[PBEsol] α-cristobalite SiO2(101) slab bearing 4.9 single silanols (≡Si-OH) per square nanometer of surface, band of the antisymmetric C-H stretch of CH3 bonded to C (2 modes per cell) at the reacting site after the step O-H* + SiMe3(OEt) → O-SiMe2(OEt)* + CH4, 1.6 nm² cell (remark: not checked against measurements; the product may have lower forms): infrared intensity (per cell, field normal to the surface) = 5.8 km/mol